With r²SCAN+rVV10, we obtain for Tl$_{2}$SeO$_{3}$ (C2/m) a nearest-neighbour bond length d(Se–O) of 1.69 angstrom and a nearest-neighbour bond length d(Tl–O) of 2.47 angstrom.
With r²SCAN, we obtain for Gd$_{2}$ZrO$_{5}$ (Cmcm) a nearest-neighbour bond length d(Zr–O) of 2.03 angstrom and a nearest-neighbour bond length d(Gd–O) of 2.23 angstrom.